Computed values

[r²SCAN] AgCdGaSe3 (C2221, #20): volume = 26 Å³ per atom
[G0W0 with the Bethe-Salpeter equation (from r²SCAN)] Li3S4Ta (P-43m, #215) (remark: estimated for the indirect exciton, with the direct one at 3.82 eV): calculated optical energy gap from BSE on top of G0W0 = 3.50 eV
[HSE] CaF6Hf (Cmcm, #63): volume = 21 Å³ per atom
[r²SCAN+rVV10] As10Ba3Gd2Th5 (P-3m1, #164): G = 43 GPa, elastic modulus = 107 GPa